ordered W<sub>0.875</sub>Mo<sub>0.125</sub>Se<sub>2</sub> (P-6m2) / r²SCAN and r²SCAN+rVV10 (remark: signs depend on the cell's orientation) / ions' part of the Pockels coefficient (r22) 0.01 pm/V
ordered CdTe<sub>0.25</sub>Se<sub>0.25</sub>S<sub>0.5</sub> (I-42m) / r²SCAN+rVV10 and r²SCAN / largest longitudinal e 0.26 C/m² / largest longitudinal d 6.1 pC/N / largest shear d 10.7 pC/N / size of hydrostatic d 0.0 pC/N / largest longitudinal g 67.9 mV m/N / largest thickness coupling k2 0.9 %
Ag1 Ga1 O4 Si1 (I-4), n-type conduction / r²SCAN+SOC / Seebeck coefficient at 600 K (doping 1e+18 per cm³) -466 μV/K / Seebeck coefficient at 600 K (doping 1e+19 per cm³) -272 μV/K / Seebeck coefficient at 600 K (doping 1e+20 per cm³) -105 μV/K
Zn4Be3Si3O12S (P-43n) / HSE06 / electronic permittivity 2.96 / refractive index 1.72 / birefringence 0.000 / reflectance below the gap 0.070 / electronic polarisability 25.1 Å³ per formula unit